{"compound": "P on In's site near the interface of Al2O3 on In-terminated InP(001)", "system": "3.0 Å into the InP from interface 1, the upper cation-terminated (001) face of InP against Al2O3, at a site bonded to 4 P", "method": "TASK", "remark": "one site in one model; a metastable level in HSE06; includes a wider rearrangement of the stack; not converged with the cell's size; the same calculation in HSE06 missed its lab check", "E_t − E_v (+1/0), InP [eV]": 0.32}
{"compound": "indium phosphide (InP)", "system": "C(P)–P(In) complex, charge 0, spin 1/2, about Cs symmetry, nucleus: In with 4 P at 2.56 to 2.58 Å, 2.58 Å from the atom with the most spin", "method": "PBEsol on HSE06 geometries", "remark": "the isotropic part lacks core polarization", "A_iso(¹¹⁵In) [MHz]": 230, "anisotropic ¹¹⁵In hyperfine interaction constant b (A∥ = a + 2b) [MHz]": 10.4}
{"compound": "amorphous SiO2 with 4.1 OH per nm²", "system": "reaction O-H* + O-La(OH)2* → (O)2La(OH)* + H2O (condensation; following O-H* + LaCp3 → O-La(C5H5)2* + CpH and then O-La(C5H5)2* + H2O → O-La(C5H5)(OH)* + CpH and then O-La(C5H5)(OH)* + H2O → O-La(OH)2* + CpH; the grafted La is bonded to two O and three OH of the surface), 1.45 nm² cell", "method": "HSE06-D3(BJ)//r2SCAN+rVV10", "remark": "one patch of a glass that a learned potential made; the initial surface has a lower form", "calculated pre-reaction bandgap of the thin slab with surface states included [eV]": 6.50, "ε_HOMO of the starting slab relative to the vacuum level [eV]": -8.05, "slab LUMO energy relative to vacuum before the reaction step [eV]": -1.55}
{"compound": "bare θ-TaN(0001), ending in Ta", "system": "ordered monolayer of the amine C10H6F17N (R-NH2 → RNH2*, R = 1H,1H,2H,2H-perfluorodecyl), 2.69 molecules per nm², 1 per cell", "method": "rev-vdW-DF2", "remark": "this kind of calculation missed its lab check", "coating thickness t (highest atom of the surface before coating to highest atom of the monolayer, H ignored) [Å]": 11.7}
{"compound": "Cl/Si₀.₅Ge₀.₅(100)-(2×1) with two Cl per dimer, one on each atom", "system": "surface Cl atom (bonded to Si; 1.9 Å below the adsorbate-free surface's top heavy atom) beside intact adsorbed RuO4, coverage 0.82 × 10¹⁴ cm⁻²", "method": "r2SCAN on r2SCAN+rVV10 geometries", "remark": "one random arrangement of the alloy; at best metastable, as a reacted form is lower; a bond of the surface opens", "ground-state QTAIM charge of Cl [e]": -0.73, "final-state partial charge on Cl from Bader analysis, including the charge of the core hole [e]": -0.09}
{"compound": "gas-phase dissociative ionization e⁻ + NiCp(OH) → NiCp + OH⁺ + 2 e⁻", "method": "CCSD(T)//ωB97X-D3(BJ)", "remark": "not checked against measurements", "E_th (thermochemical, 0 K) [eV]": 17.03}
{"compound": "ferroelectric orthorhombic (Pca2_1) Hf₀.₅Zr₀.₅O₂(111) sandwiched between short-circuited Pt(111) electrodes", "system": "6 cation planes thick, ordered alloy, fcc Pt strained to fit the film, abrupt single-domain model, polarization counted from cubic fluorite, with 1/2 O removed for each outermost cation at its top interface, polarized toward the top interface", "method": "LDA on r2SCAN+rVV10 geometries", "remark": "the same calculation in HSE06 missed its lab check; an electrode reconstructed", "conduction-band offset from the electrode Fermi level (P away from the interface) [eV]": 2.04, "electron injection barrier at the electrode to which the polarization points [eV]": 1.83, "hole injection barrier at the electrode from which the polarization points away [eV]": 1.92, "hole Schottky barrier height with polarization pointing toward the interface [eV]": 2.14}
{"compound": "monoclinic ZrO2", "space_group": "P21/c", "system": "N on O's site next to N on O's site, charge +1, spin 1/2, on the O site with 3 Zr at a mean 2.09 Å and the O site with 3 Zr at a mean 2.09 Å, about C1 symmetry, nucleus: Zr with 6 O at 2.04 to 2.30 Å and 1 N at 2.22 Å, 3.07 Å from the atom with the most spin", "method": "HSE06", "⁹¹Zr quadrupole coupling constant C_Q [MHz]": -25.8, "EFG asymmetry parameter η": 0.71, "net spin within the atom's Voronoi cell [electrons]": 0.044, "local s-channel spin population (PAW-sphere projection) [electrons]": 0.011, "p contribution to the site's PAW-sphere spin magnetisation [electrons]": 0.004, "N_d↑ − N_d↓ in the atom's PAW sphere [electrons]": 0.030}